Simulation summary

GGA-PBEsol run on Mg13Cu15Be5 [P3m1], (0001) surface finished: surface energy = 0.9 J/m²
r²SCAN run on MnSc2Mo2O12 [Pbcn], (001) surface finished: surface energy = 0.5 J/m²
r2SCAN+rVV10 run on B2CsIr2 [P4/mmm], (001) slab finished: surface energy = 0.5 J/m²
r²SCAN run on Zn2AuInS4 [R-3m], (11-26) surface finished: surface energy = 0.6 J/m²
r²SCAN run on SSeSn [Pmn2_1], (001) slab finished: surface energy = 0.0 J/m²
r²SCAN run on Au6Hf11N6 [Cmcm], (010) slab finished: surface energy = 1.4 J/m²
r²SCAN run on O2PbZr4 [P6_3/mmc], (10-12) slab (remark: perhaps lowered by a distortion) finished: surface energy = 1.2 J/m²
r²SCAN run on Al4PtSr [Pmma], (101) slab finished: surface energy = 1.1 J/m²
r²SCAN run on molybdenum(VI) oxide [P6_3/m], (11-20) slab finished: surface energy = 0.3 J/m²
r²SCAN run on Pt5Si3 [Pbam], (100) slab finished: surface energy = 1.3 J/m²
r²SCAN run on GePt5Sc [P4/mmm], (001) slab finished: surface energy = 1.2 J/m²
GGA-PBEsol run on Bi3Li3O12Te2 [Ia-3d], (211) slab finished: surface energy = 1.0 J/m²
r²SCAN run on Co2FeSi3 [Pnma], (121) slab finished: surface energy = 2.3 J/m²
r2SCAN+rVV10 run on CdTe2Zn [P-4m2], (001) slab finished: surface energy = 0.5 J/m²
r²SCAN run on AlLa2O6Rh [R-3], (11-20) slab finished: surface energy = 1.5 J/m²
r2SCAN+U+rVV10 run on Cu19O10 [P2/m], (010) surface (remark: may be polar) finished: surface energy = 1.0 J/m²